CdMgS2Se2Zn2 [P3m1], 2 + 2 superlattice by PET-OMat-S+D3(BJ) (machine-learned potential) → E_form -0.84 eV per atom
HfTiNbN3 [P3m1] by AM05 → E_form -1.79 eV per atom
Ag2InSn [P2/c], 4 + 4 superlattice by DFT (PBEsol) → E_form 0.01 eV per atom
Mo2SSe2Te [R3m], 1 + 1 superlattice by DFT-LDA (remark: doubtful: it includes the strain energy of another functional's geometry) → E_form -0.66 eV per atom
S2Sn, sheet by r2SCAN+D3(BJ) → E_form -0.53 eV per atom
Ge2SiTi [P-4m2] by PET-MAD-S 1.6 (machine-learned potential) → E_form 0.34 eV per atom
GeNbSi3Ta2Zr [Pm], 2 + 2 superlattice by MACE-MPA-0 (machine-learned potential) → E_form -0.36 eV per atom
GeNiRuSi [P1], 2 + 2 superlattice by DFT (PBE) → E_form -0.41 eV per atom
BiSbSeTe2, sheet by PBE+D3 (remark: doubtful: it includes the strain energy of another functional's geometry) → E_form -0.15 eV per atom
ordered Mg0.5Cd0.5Te [P-4m2] by DFT (PBE) (remark: doubtful: it includes the strain energy of another functional's geometry) → E_form -0.65 eV per atom
Ta2W2GeSi7 [Pm], 2 + 2 superlattice by DFT (PBEsol) → E_form -0.43 eV per atom
SrPd2Ge2 [I4/mmm] by r2SCAN meta-GGA → E_form -0.74 eV per atom
BaAs2 [P6/mmm] by DFT (PBE) → E_form -0.77 eV per atom
AlLiS2 [P3m1] by DFT (PBEsol) (remark: doubtful: it includes the strain energy of another functional's geometry) → E_form -1.13 eV per atom
Ba2Ag2BiAs [P-6m2], 1 + 1 superlattice by DFT (PBE) → E_form -0.71 eV per atom
Zn3SSeTe [Cm] by PET-OMat-S (machine-learned potential) → E_form -0.64 eV per atom
C2CdInSc [P-4m2] by r2SCAN meta-GGA (remark: doubtful: it includes the strain energy of another functional's geometry) → E_form 0.62 eV per atom
HfO4W [Cmmm] by DFT (PBEsol) (remark: doubtful: it includes the strain energy of another functional's geometry) → E_form -2.59 eV per atom
C2SSeZr4 [P-6m2], 1 + 1 superlattice by DFT (PBEsol) → E_form -1.43 eV per atom
BrClCuLi [Pm], 2 + 2 superlattice by DFT (PBEsol) → E_form -1.06 eV per atom
C4HfNbTa2V2 [Pm], 1 + 1 superlattice by AM05 (remark: doubtful: it includes the strain energy of another functional's geometry) → E_form -0.59 eV per atom
Co2CuPt [P2/m] by DFT (PBEsol) → E_form 0.06 eV per atom
AlAs4GaIn4Sb2 [P3m1], 2 + 2 superlattice by DFT (PBEsol) → E_form -0.17 eV per atom
InGaPAs [Pmm2] by MACE-MPA-0 (machine-learned potential) → E_form -0.29 eV per atom
AlAsB2P2 [I-4m2] by PW91 (remark: doubtful: it includes the strain energy of another functional's geometry) → E_form -0.20 eV per atom
Ge2S5Sb2, sheet by PET-OMat-S (machine-learned potential) (remark: doubtful: it includes the strain energy of another functional's geometry) → E_form -0.21 eV per atom
ordered In0.5Ga0.5S, sheet by r2SCAN+D3(BJ) → E_form -0.70 eV per atom
AgAuO4Tl2 [P-6m2] by BLYP (remark: doubtful: it includes the strain energy of another functional's geometry) → E_form -0.39 eV per atom
NiMn [P-6m2] by WC (remark: doubtful: it includes the strain energy of another functional's geometry) → E_form 0.05 eV per atom
Al2AsSb [R3m] by DFT (PBE) → E_form -0.29 eV per atom
Ge3S2Se2Sn [Pm] by rev-vdW-DF2 → E_form -0.37 eV per atom
ZrSnO4 [P21/c] by DFT (PBEsol) → E_form -2.59 eV per atom